DFT results

Q: What does HSE06 (relaxed in HSE06) give for V_O in a-InGaZnO₄ (cooling rate 270 K/ps) (168-atom sample no. 8, Fermi level at the conduction band minimum, against ½O2) (remark: a learned potential made the glass; not checked against measurements; corrected for the glass's own relaxation)?
A: The E_form (q = +2, most stable site) is 2.51 eV.

Q: What does r²SCAN+rVV10 give for a top Y atom (originally bonded to 8 F) carrying 1 Cl (the surface has 1 F fewer) on YF3(010) (1.66 nm² cell)?
A: The atoms-in-molecules (AIM) Bader charge of Y is 2.40 e, the outward displacement of the Y atom is -0.01 Å, the minimum bond length of the Y atom to the surface is 2.22 Å and the remaining surface coordination of the Y atom, ligands excluded is 7.

Q: What does DFT (r2SCAN) give for an O atom (bonded to 2 Ga and 1 Zn; 3.55 Å from the defect) at an O vacancy (charge +2; the missing O was bonded to 1 Ga and 2 Zn; nearest metals Zn at 2.5 Å, Zn at 2.5 Å, Ga at 2.9 Å, Ga at 3.1 Å and Ga at 3.4 Å) in amorphous Ga-Zn mixed oxide with a molar Ga-to-Zn ratio of 1:2 (remark: such values missed their lab check; a learned potential made the glass; includes a lasting rearrangement of the glass)?
A: The ¹⁷O NMR quadrupolar coupling parameter C_Q is 5.56 MHz and the quadrupolar asymmetry is 0.20.

Q: What does DFT (LDA) give for the wurtzite polymorph of ZnO ((0001) film at +3% biaxial strain) (remark: not checked against measurements)?
A: The static k value perpendicular to the c-axis at fixed strain is 10.02 and the static dielectric constant along c at fixed strain is 10.90.

Q: What does DFT (r2SCAN) give for an O atom (bonded to 3 In and 1 Zn; 3.07 Å from the defect) at an O vacancy holding one H (charge +1; as H on metal; the missing O was bonded to 1 In and 2 Zn; nearest metals Zn at 1.8 Å, Zn at 1.9 Å, In at 2.8 Å, Zn at 2.8 Å and Zn at 3.3 Å) in amorphous In-Ga-Zn oxide (In:Ga:Zn = 1:1:2) (remark: such values missed their lab check; a learned potential made the glass; the sign means little, as η is near 1)?
A: The ¹⁷O NMR quadrupolar coupling parameter C_Q is -2.19 MHz and the quadrupolar asymmetry is 0.93.

Q: What does B2GP-PLYP-D3(BJ)//ωB97X-D3(BJ) give for the gas-phase dissociation RuOI2 → RuOI + I (remark: not checked against measurements; a ground state's spin is unsure)?
A: The bond dissociation energy at 0 K is 2.84 eV.

Q: What does rev-vdW-DF2//r²SCAN+rVV10 give for H₂S adsorbed at the hydroxylated (001) surface of anatase TiO₂, with a terminal OH density of 4.7 nm⁻² (coverage 0.78 per nm², intact) (remark: not checked against measurements; the real surface's reconstruction is left out)?
A: The ΔE_ads (negative means binding) is -0.43 eV.

Q: What does ωB97X-D3(BJ) give for gaseous pyrrole?
A: The minimum Hirshfeld charge on a single CH group is -0.06 e, the most positive Hirshfeld fragment charge of any CH unit is 0.02 e and the stockholder (Hirshfeld) charge on the NH group is 0.07 e.

Task: estimate the HSE06 on r²SCAN+rVV10 geometries result for an M-phase (P21/c) Hf₀.₅Zr₀.₅O₂ (110) film with 8 layers of metal ions and vacuum on both sides (Hf and Zr in alternate planes, with 3 × (O replaced by NH) on each face per 38 Å² cell) (remark: not checked against measurements; sensitive to the arrangement of H).
Answer: size of the vacuum-level shift from one face to the other 0.00 eV and ionisation potential shift relative to the clean slab (measured from the bulk valence band maximum, averaged over the two faces) -0.79 eV

Q: What does transition-state theory on r²SCAN+rVV10 give for the reaction H2 → H* + H* on Cu₂O(100) surface bearing 5.6 bridging OH groups per nm², representing the native oxide of copper (1.43 nm² cell, gas at 10 Pa) (remark: this method missed its lab check on barriers; a higher saddle may lie on the way; a lower path may exist; the product can fall back, so it assumes a further step that takes 1 s; with estimated vibrations)?
A: The common logarithm of the net per-site reaction rate in s⁻¹ at 150 °C, competition from other reactions ignored is -12.5, the common logarithm of the net per-site reaction rate in s⁻¹ at 250 °C, competition from other reactions ignored is -11.3, the common logarithm of the net per-site reaction rate in s⁻¹ at 350 °C, competition from other reactions ignored is -11.4 and the common logarithm of the net per-site reaction rate in s⁻¹ at 450 °C, competition from other reactions ignored is -11.5.

Task: estimate the HISS result for substitutional osmium on the hafnium site in m-HfO₂ (net spin 1 μB at charge -1 and 0 μB at charge -2) (remark: this method missed its lab check).
Answer: charge-state transition level (2-/1-) referenced to the VBM 5.40 eV and charge-state transition level (2-/1-) under the CBM 1.18 eV

Task: estimate the ωB97X-D3(BJ) result for the transition state of the gas-phase protolysis InCp + HCOOH → In(HCOO) + CpH (singlet path).
Answer: unsigned imaginary frequency ν_i 1446 cm^-1 and sum of Hirshfeld charges on the atoms of the first reactant 0.19 e

Task: estimate the PBE0-D3(BJ)//ωB97X-D3(BJ) result for the insertion channel of the gas-phase SiCl₂ + SiH₂I₂ reaction leading to SiH₂ISiCl₂I (remark: the same calculation in ωB97M-V missed its lab check on activation energies).
Answer: ΔH‡(298 K) relative to separated reactants on the singlet surface 6.8 kJ mol⁻¹

Task: estimate the ωB97M-V/SMD//B3LYP-D4 with no outer waters result for the displacement of 2 H₂O from [Sr(H₂O)₉]²⁺(aq) by HPO₄²⁻(aq) to form [Sr(HPO₄)(H₂O)₇](aq) (ligand, in any protonation state: phosphate) (remark: this method missed its lab check; the method's mean absolute error on like measurements is 8.1 log units).
Answer: binding constant expressed as log10 K at 25 °C 7.7 and Δ_rG° at 25 °C -44.0 kJ mol⁻¹

Task: estimate the ωB97M-V//ωB97X-D3(BJ) result for the dissociative (e,2e) reaction of gas-phase IrF₂Cl leading to neutral IrF₂ and the Cl⁺ ion (remark: not checked against measurements).
Answer: thermochemical threshold E_th(0 K) 15.38 eV

Q: What does rev-vdW-DF2 give for the transition state for diffusion of P into the Ir(111) surface (1.7 P atoms/nm², between its most stable site on the surface and that 2.15 to 4.3 Å deep) (remark: the saddle leads to a state with a displaced host atom)?
A: The lower of the two P vibrational frequencies perpendicular to the path (host atoms fixed) is 290 cm^-1 and the upper transverse-mode frequency of phosphorus in the rigid-lattice approximation is 515 cm^-1.

Task: estimate the r²SCAN-D4//ωB97X-D3(BJ) result for the gas-phase dissociative electron attachment e⁻ + GeH2(OMe2) → GeH(OMe2) + H⁻ (remark: not checked against measurements).
Answer: thermochemical threshold E_th(0 K) 2.25 eV

Q: What does transition-state theory on ωB97M-V//r²SCAN+rVV10 give for the reaction PH3(g) → PH2* + H* (dissociative adsorption; PH2 goes to the Ga atom and H to the As atom) at two bonded surface atoms (bare Ga and bare As) on clean GaAs(110) surface (1.35 nm² cell) (remark: r2SCAN+rVV10 missed its lab check on barriers)?
A: The log10 of the number of barrier crossings per second per free site from the gas at 1 Torr, 400 °C is -4.4, the log10 of the number of barrier crossings per second per free site from the gas at 1 Torr, 550 °C is -3.1, the log10 of the number of barrier crossings per second per free site from the gas at 1 Torr, 700 °C is -2.1, the log₁₀ of the first-order rate constant for reaction from the adsorbed state, in s⁻¹, at 400 °C is 0.5, the log₁₀ of the first-order rate constant for reaction from the adsorbed state, in s⁻¹, at 550 °C is 2.7 and the log₁₀ of the first-order rate constant for reaction from the adsorbed state, in s⁻¹, at 700 °C is 4.2.

Q: What does HISS give for holes self-trapped as a peroxide in the +2 charge state in amorphous gallium zinc oxide (Ga:Zn atomic ratio 1:5) (on atoms within a few Å of an O site at the top of the valence band, originally bonded to Zn at 1.91 Å, Zn at 1.92 Å, Zn at 2.06 Å, Zn at 2.08 Å) (remark: a learned potential made the glass; not checked against measurements, and a related check on crystals missed; a single hole may be bound too weakly; one site in one model; a lower form of another sort isn't counted)?
A: The effective electron correlation energy (U) is -0.47 eV.

Task: estimate the rev-vdW-DF2//r²SCAN+rVV10 result for aniline adsorbed on fluorinated α-Al2O3(0001), with 15.3 bridging F per nm² (coverage 0.73 per nm², intact) (remark: not checked against measurements).
Answer: ΔE_ads (negative means binding) -0.42 eV

Q: What does transition-state theory on HSE06-D3(BJ)//r²SCAN+rVV10 give for the reaction BH2* → BH* + H* (decomposition of an adsorbed fragment; the group's H moves to a surface Si atom that is three or more bonds from its site, and its B atom bonds to a surface Si atom that is two bonds from its site) at the two atoms of one dimer (Si-BH2 and Si-H) on otherwise clean Si (001)-2×1 surface with +3.0% in-plane lattice strain (2.51 nm² cell) (remark: r2SCAN+rVV10 missed its lab check on barriers; a bare dimer is flat rather than buckled in some state; a spin crossing wasn't calculated; on this stretched face a flat dimer may be lower; the surface rearranged as it relaxed)?
A: The log10 k (k in s⁻¹) at 400 °C is -1.9, the log10 k (k in s⁻¹) at 600 °C is 1.6, the log10 k (k in s⁻¹) at 800 °C is 3.8 and the log10 k (k in s⁻¹) at 1000 °C is 5.4.

Q: What does RPBE give for LiTaO₃ in R3c (LiNbO3-type structure, in tension along [2-1-13], other stresses relaxed) (remark: the same calculation in r2SCAN missed its lab check)?
A: The ideal tensile strength (first maximum of the true stress) is 7.12 GPa.

Task: estimate the r²SCAN-D4/SMD//B3LYP-D4 result for the ethylenediamine-assisted hydrolysis of the Si–Si bond in the silicon cluster model Si(OH)₃-SiH₃ in aqueous solution (3 further explicit waters, etchant at 1 mol/L, an alternative to the lowest path found, associative path) (remark: this method missed its lab check).
Answer: Δ‡G at 25 °C (greatest increase from the reactants or any preceding local minimum) 54.0 kJ mol⁻¹

Task: estimate the r²SCAN+rVV10 result for Hf₀.₅Zr₀.₅O₂:Mg (Pca2₁, 3.12% cation-site substitution, 1.56% of O sites vacant for charge balance) ((111) film at -1% biaxial strain, one quasi-random Zr16Hf15MgO63 cell, single domain, axis 1 the long one and 3 along the polarization as counted from fluorite).
Answer: e33 (clamped-ion) 0.60 C/m², internal-strain part of the piezoelectric stress constant e33 -2.14 C/m² and clamped-ion elastic constant C33 443 GPa

Task: estimate the HSE06-D3(BJ)//r²SCAN+rVV10 with a CCSD(T) cluster correction result for the etch step (*O)SiF3 + NH3(g) → *OH + SiF3(NH2)(g) (NH3 breaking the last Si-O back bond; once the site has reacted with 2 HF) on amorphous SiO2 with 4.1 OH per nm² (at the Si that starts bonded to F at 1.56, F at 1.57, F at 1.57 and O at 1.60 Å, whose 1.60 Å bond breaks, 1.45 nm² cell) (remark: not checked against measurements; one patch of a glass that a learned potential made; one site of one small amorphous model; the surface is metastable, as it has a lower form).
Answer: reactant adsorption energy (negative if bound) -0.84 eV, E(separated products) − E(separated reactants) 0.60 eV, energy of reaction from infinitely separated reactants to surface-bound products prior to desorption 0.11 eV and energy required to desorb the volatile reaction product 0.49 eV

Q: What does ωB97M-V//ωB97X-D3(BJ) give for gaseous Ni(EtCp)2 (name: bis(ethylcyclopentadienyl)nickel)?
A: The C 2p weight in the hole orbital created by vertical ionization is 72 %, the Ni 3d weight in the hole orbital created by vertical ionization is 26 % and the root-mean-square orbital radius r_rms of the electron removed by vertical ionization is 2.2 Å.

Task: estimate the DFT (r2SCAN) result for In₂O₃ (cubic, Ia-3) with a substitutional Lu content of 9.5×10²⁰/cm³ (3.12% of In lattice sites) (periodic array of neutral dopants, site beside 6 O, at the undoped r2SCAN lattice, site symmetry 2, no spin-orbit coupling) (remark: not checked against measurements; another form is close in energy, and other methods may prefer it).
Answer: doping-induced valence band edge shift (aligned at the host cores) -0.011 eV, Bloch spectral weight of the VB edge 97 %, Lu contribution to the valence band maximum 0.1 %, ΔE_CBM (doped minus undoped, host cores aligned) 0.084 eV, CBM spectral weight 98 % and Lu character at the bottom of the conduction band 0.9 %

Q: What does ωB97M-V//ωB97X-D3(BJ) give for loss of OH⁺ from gaseous CuF(OH)⁺ to leave neutral CuF (remark: not checked against measurements; the double hybrid and the other functionals disagree; a ground state's spin is unsure)?
A: The energy change on dissociation at 0 K is 4.64 eV.

Task: estimate the harmonic transition-state theory on RPBE//rev-vdW-DF2 result for the reaction Mo(Cp)* → Mo* + (Cp)* on Si-terminated Mo3Si(110).
Answer: log10 k_f(200 °C) in s⁻¹ -15.7, log10 k_f(300 °C) in s⁻¹ -10.6, log10 k_f(400 °C) in s⁻¹ -7.1 and log10 of the reverse rate constant in s⁻¹ at 300 °C, per site at unit coverages 8.6

Q: What does HSE06-D3(BJ)//r²SCAN+rVV10 with a ωB97M-V cluster correction give for the etch step (*N)2(*NH)SiCl + HF(g) + HF(g) → (*N)2(*NH)SiF + HCl(g) + HF(g) (HF replacing Cl, with a second HF as the proton's relay) on (0001) face of beta-Si₃N₄ bearing 6.0 chlorine atoms and 6.0 NH groups per square nanometer (1.50 nm² cell) (remark: not checked against measurements)?
A: The simultaneous adsorption energy of both reactant molecules (below zero when bound) is -0.52 eV, the E(separated products) − E(separated reactants) is -0.54 eV, the energy of reaction from infinitely separated reactants to surface-bound products prior to desorption is -0.98 eV and the energy required to desorb both gaseous products is 0.44 eV.

Task: estimate the DFT (r2SCAN) result for an O atom (bonded to 3 Ga; 3.90 Å from the defect) at an O vacancy (charge +2; the missing O was bonded to 3 Ga; nearest metals Ga at 1.7 Å, Ga at 2.1 Å, Ga at 2.2 Å, Ga at 2.4 Å and Ga at 3.2 Å) in amorphous In-Ga mixed oxide with a molar In-to-Ga ratio of 1:5 (remark: not checked against measurements; a learned potential made the glass; without the cell's charged background, about 0.2 eV higher per unit of positive charge; with the core hole its sign may differ).
Answer: initial-state O 1s core-level binding energy shift relative to the O average in the defect-free film 0.97 eV and change in the atom's initial-state O 1s binding energy on introducing the defect 1.24 eV

Q: What does PBEsol ΔSCF on r²SCAN+rVV10 geometries give for a C atom (in C2H4; bonded to 2 H and C, and to 3 Mo of the surface) of the adsorbed product of the step Et* → CH2=CH2* + H* (earlier: Et is adsorbed alone) on bare Mo(110) (coverage 0.89 per nm²) (remark: not checked against measurements; the product may have lower forms)?
A: The C 1s binding energy shift with respect to C bound to 3 H and another C in gaseous C₂H₆ (adsorbate-free surface's work function added) is -1.52 eV.